Simulation summary

| Compound | Case | Theory | Remark | Result |
|---|---|---|---|---|
| substitutional Zn on the Al site at the Σ3 (112)[1-10] symmetric tilt grain boundary of CsCl-type RuAl | solute at its minimum-energy site, area per solute 0.87 nm² | r2SCAN meta-GGA | the host has moments that may be an artifact | shortest Zn–Ru interatomic distance involving the solute 2.57 angstrom; shortest Zn–Al interatomic distance involving the solute 2.63 angstrom; Bader charge of solute Zn 0.18 e; Voronoi polyhedral volume of the Zn solute atom 13.7 Å^3 |
| decomposition of surface-bound CHCHCHCHC to CHCHCHCH* and a carbon adatom on Si-terminated C54 TiSi2 (111) | - | RPBE//rev-vdW-DF2 | not checked against measurements; the surface itself rearranges | reaction energy with each species adsorbed separately 0.68 eV |
| loss of SH from As(SH)3 to give As(SH)2 in the gas phase | - | ωB97M-V//ωB97X-D3(BJ) | not checked against measurements | BDE(0 K) 2.44 eV |
| clean Mo(110) | Cl atom (bonded to 3 Mo of the surface; one of 3 alike) of reacted GaCl3 (split into Ga (on Mo) and 3 × Cl (on Mo)), θ = 0.89 nm⁻² | RPBE ΔSCF on r2SCAN+rVV10 geometries | its lab check passed, but had no case like this; other products may be lower | Cl 2p3/2 binding energy (referenced to the Fermi level, calibrated to one measured line) 199.38 eV |